AlPd2Zr3 in P4/mmm, Y on the Zr site (next to 4 Al, 4 Pd and 4 Zr), 1 in 12
functional: MACE-MPA-0 (machine-learned potential)
energy of substitution: 0.11 eV

In3As2Sb in P63mc, Sn on the As site (site 1 of 2), 1 in 12
functional: r2SCAN+D3(BJ)
energy of substitution: 1.26 eV

HfGeO4 in C2/c, Pb substituting for Hf, 1 in 4
functional: GGA-PBEsol
remark: doubtful: it relaxed to a cell whose proportions differ from the given one's by over 8%
energy of substitution: 8.77 eV

Heusler GaMnCo2 in Fm-3m, Nb on the Ga site, 1 in 8
functional: r²SCAN
energy of substitution: 0.05 eV

InScLa in P4/nmm, Cd on the In site, 1 in 8
functional: GGA-PBEsol
energy of substitution: 0.65 eV

Al3InAs2Sb2 in P3m1, Sn on the As site (next to 4 Al), 1 in 8
functional: GGA-PBEsol
energy of substitution: 1.37 eV

SnS2 in I41/amd, Re on the Sn site, 1 in 8
functional: HSE06
energy of substitution: 0.35 eV

GeSe2 in I-42d, Ti on the Ge site, 1 in 16
functional: HSE06
remark: doubtful: it includes the strain energy of another functional's geometry
energy of substitution: -1.87 eV

Sc4As3Se in Pm-3m, Br on the Se site, 1 in 4
functional: GGA-PBEsol
energy of substitution: 1.03 eV

monoclinic As2Te3, S on the As site (3-fold site), 1 in 12
functional: MACE-MPA-0+D3(BJ) (machine-learned potential)
energy of substitution: 0.36 eV

Hf2TiTaN in P4/mmm, Nb substituting for Hf, 1 in 12
functional: optPBE-vdW
remark: doubtful: it includes the strain energy of another functional's geometry
energy of substitution: 0.33 eV

SrIrSi in P213, As substituting for Si, 1 in 8
functional: r²SCAN
energy of substitution: -0.45 eV

VMg2I6 in P-1, Cl on the I site (next to 3 Mg), 1 in 24
functional: PET-OMat-S (machine-learned potential)
remark: doubtful: it includes the strain energy of another functional's geometry
energy of substitution: -1.16 eV

SnSi9 in I-4, Al on the Sn site, 1 in 4
functional: SCAN
remark: doubtful: it includes the strain energy of another functional's geometry
energy of substitution: 0.32 eV

GaCu3Y2Ge4 in C222, Li on the Cu site (4-fold site), 1 in 9
functional: r²SCAN
energy of substitution: -0.66 eV

Co2CrW in P4/mmm, Hf on the W site, 1 in 8
functional: r2SCAN-L
remark: doubtful: it includes the strain energy of another functional's geometry
energy of substitution: -0.14 eV

MoTiC in R3m, Nb on the Mo site (site 2 of 2), 1 in 8
functional: GGA-PBEsol
energy of substitution: -0.21 eV

Ni5Mn2Si in Pbam, Fe on the Mn site, 1 in 8
functional: r²SCAN
energy of substitution: 0.59 eV

Ti2Sn in P63/mmc, Nb substituting for Ti (14-fold site), 1 in 24
functional: PET-OMat-S (machine-learned potential)
energy of substitution: 0.07 eV

InSb2O4Br in P4/mmm, Se on the Br site, 1 in 4
functional: MACE-MPA-0 (machine-learned potential)
energy of substitution: 1.68 eV

stannite SnCdCu2Te4, P on the Cd site, 1 in 4
functional: HSE06
remark: doubtful: it includes the strain energy of another functional's geometry
energy of substitution: 3.23 eV

YbMgSn in P31m, Ga substituting for Sn (next to 3 Mg and 6 Yb), 1 in 9
functional: mBEEF
energy of substitution: 0.89 eV

AgScCa2Te4 in P2/m, Na on the Ca site (site 2 of 2), 1 in 8
functional: r²SCAN
energy of substitution: 2.09 eV

InPd4Sr2As3 in C222, Pt on the Pd site (site 1 of 3), 1 in 12
functional: r2SCAN+rVV10
remark: doubtful: it includes the strain energy of another functional's geometry
energy of substitution: 0.11 eV

Al4As3Sb in Amm2, P on the Sb site, 1 in 4
functional: MACE-MPA-0 (machine-learned potential)
energy of substitution: -1.03 eV

AlCoMn2 in P4mm, Rh on the Co site, 1 in 8
functional: GGA-PBEsol
remark: doubtful
energy of substitution: -0.28 eV

InCu5 in P-62m, Pb on the In site, 1 in 6
functional: GGA-PBEsol
energy of substitution: 1.00 eV

AlZrHf2 in P4/mmm, Si on the Al site, 1 in 8
functional: r²SCAN
energy of substitution: -0.13 eV

HfCo2Si2 in I4/mmm, Sb on the Si site, 1 in 10
functional: OFR2
remark: doubtful: it includes the strain energy of another functional's geometry
energy of substitution: 2.38 eV

Ir2Si in Pnma, Bi substituting for Ir (site 1 of 2), 1 in 16
functional: optB88-vdW
remark: doubtful: it includes the strain energy of another functional's geometry
energy of substitution: 3.63 eV

AlGa4Sb5 in F222, Se on the Sb site (site 3 of 3), 1 in 15
functional: GGA-PBEsol
remark: doubtful
energy of substitution: -0.50 eV

RhTi2 in I4/mmm, Mn on the Ti site, 1 in 18
functional: SevenNet-l3i5 (machine-learned potential)
energy of substitution: 0.70 eV